DFT results

[HSE06 hybrid DFT] Hg3WN4 (I-42m): calculated Eg = 0.78 eV
[HISS] HfMo3C4 (Cmmm), on the lattice of HfTa3C4: calculated Eg = 0.00 eV
[HSE06 hybrid DFT] Ta3MoW4 (Cmmm): calculated Eg = 0.00 eV
[HSE06 hybrid DFT] HfZr2 (I4/mmm): calculated Eg = 0.00 eV [lab value: HfZr2 (phase not stated): band gap = 0 eV (a metal, no gap)]
[HSE06 hybrid DFT] ordered Mg0.5Hg0.5Se (I-42d), +2% uniaxial strain along [001]: calculated Eg = 1.63 eV
[HSE06 hybrid DFT] SrZnAgSn2 (I-4m2), on the lattice of SrMgAgSn2: calculated Eg = 0.00 eV
[HSE06 hybrid DFT] Ga2BiSbO8 (Cmmm): calculated Eg = 1.84 eV
[CAM-B3LYP] ordered In0.25Ga0.5Al0.25Sb (P-42m), +2% biaxial strain in the (001) plane, other dimensions held: calculated Eg = 2.46 eV
[HSE06 hybrid DFT] La6IrO12 (R-3), +1.6% uniaxial strain along [0001]: calculated Eg = 2.28 eV
[WC] ZnTe (F-43m), +4.5% shear strain between [110] and [001]: calculated Eg = 1.01 eV [lab value: unstrained ZnTe (zinc blende, F-43m): band gap = 2.25 eV]
[HISS] AgCuTl2S4 (I-42m): calculated Eg = 0.69 eV
[HSE06 hybrid DFT] V2NbSi2 (P4/mbm), on the lattice of Ti2NbSi2: calculated Eg = 0.00 eV